Calculated properties

With RPBE on r2SCAN geometries, we obtain for vacancy-mediated Ir diffusion in ruthenium monosilicide (space group Pm$\bar{3}$m) (occupying the Ru lattice site, associated with a missing Ru atom) (remark: not checked against measurements) a solute–vacancy binding energy (positive = attractive) of 0.22 eV.

With DFT (r2SCAN), we obtain for vacancy-mediated La diffusion in Ti$_2$CN (space group I4$_1$/amd) (atomically ordered alloy, impurity substituting for titanium and paired with a vacant titanium site) (remark: not checked against measurements) a solute–vacancy binding energy (positive = attractive) of 0.63 eV.

With optB86b-vdW on r2SCAN geometries, we obtain for Sb migration by the vacancy mechanism in TaN (space group P-6m2) (on N's site, paired with a vacancy of N) (remark: not checked against measurements; a structure wasn't relaxed in its final electronic state) a solute–vacancy binding energy (positive = attractive) of 0.45 eV.

Calculations on vacancy-mediated Na diffusion in Ta$_2$AlC (space group P6$_3$/mmc) (occupying the Al lattice site, associated with a missing Al atom) with optB86b-vdW on r2SCAN geometries (remark: not checked against measurements) yield a solute–vacancy binding energy (positive = attractive) of -0.12 eV.

Calculations on Hf migration by the vacancy mechanism in NbSi2 (space group P6222) (on Nb's site, paired with a vacancy of Nb) with PBEsol on r2SCAN geometries (remark: not checked against measurements) yield a solute–vacancy binding energy (positive = attractive) of 0.12 eV.

With DFT (r2SCAN), we obtain for vacancy-mediated Sc diffusion in RuTi (space group Pm$\bar{3}$m) (occupying the Ti lattice site, associated with a missing Ti atom) (remark: not checked against measurements) a solute–vacancy binding energy (positive = attractive) of -0.07 eV.

Calculations on vacancy-mediated Mg diffusion in ditantalum nitride (space group P$\bar{3}$1m) (occupying the Ta lattice site, associated with a missing Ta atom) with PBEsol on r2SCAN geometries (remark: not checked against measurements) yield a solute–vacancy binding energy (positive = attractive) of 0.05 eV.

Calculations on vacancy-mediated Al diffusion in hafnium carbide (space group Fm$\bar{3}$m) (occupying the Hf lattice site, associated with a missing Hf atom) with RPBE on r2SCAN geometries (remark: not checked against measurements) yield a solute–vacancy binding energy (positive = attractive) of 1.23 eV.

With PBEsol on r2SCAN geometries, we obtain for vacancy-mediated Au diffusion in tungsten carbide (space group P$\bar{6}$m2) (occupying the W lattice site, associated with a missing W atom) (remark: not checked against measurements) a solute–vacancy binding energy (positive = attractive) of 1.18 eV.

Calculations on vacancy-mediated Cu diffusion in purple plague (space group Fm$\bar{3}$m) (occupying the Al lattice site, associated with a missing Al atom) with RPBE on r2SCAN geometries (remark: not checked against measurements) yield a solute–vacancy binding energy (positive = attractive) of 0.05 eV.

With DFT (r2SCAN), we obtain for vacancy-mediated Li diffusion in trimolybdenum silicide (space group Pm$\bar{3}$n) (occupying the Mo lattice site, associated with a missing Mo atom) (remark: not checked against measurements) a solute–vacancy binding energy (positive = attractive) of 0.17 eV.

With optB86b-vdW on r2SCAN geometries, we obtain for vacancy-mediated Li diffusion in Nb$_4$N$_3$ (space group I4/mmm) (occupying the Nb lattice site, associated with a missing Nb atom) (remark: not checked against measurements) a solute–vacancy binding energy (positive = attractive) of -0.02 eV.